tetragonal MgRh4Sn6 (I-42m) / r2SCAN / mean Bader atomic volume of magnesium 7.8 Å^3 / mean Bader atomic volume of rhodium 21.4 Å^3 / mean Bader atomic volume of tin 22.6 Å^3
SrHf(AsO4)2 (C2/m) / r2SCAN / mean Bader atomic volume of strontium 18.2 Å^3 / mean Bader atomic volume of hafnium 9.9 Å^3 / mean Bader atomic volume of arsenic 7.8 Å^3 / mean Bader atomic volume of oxygen 16.5 Å^3